{"compound": "PdPtTa2", "space_group": "Cmmm", "method": "PET-OMat-S (machine-learned potential)", "isotropic shear modulus μ (Hill approximation) [GPa]": 101.2, "Young's modulus (Voigt–Reuss–Hill average) [GPa]": 263.1, "Poisson's ratio (Voigt–Reuss–Hill average)": 0.300, "aggregate compressional wave velocity V_P [km s⁻¹]": 4.589, "shear sound speed (polycrystalline) [km s⁻¹]": 2.452, "Debye temperature derived from elastic moduli [K]": 321.2}
{"compound": "MoCr3Ti2", "space_group": "R-3m", "method": "MACE-MPA-0 (machine-learned potential)", "isotropic shear modulus μ (Hill approximation) [GPa]": 52.54, "Young's modulus (Voigt–Reuss–Hill average) [GPa]": 143.8, "ω_max(Γ) of the simulation cell [cm-1]": 316.1, "enthalpy of mixing ΔH_mix from the Fd-3m end members TiCr2 and TiMo2 [meV atom⁻¹]": 41.93, "Poisson's ratio (Voigt–Reuss–Hill average)": 0.368, "aggregate compressional wave velocity V_P [km s⁻¹]": 6.135}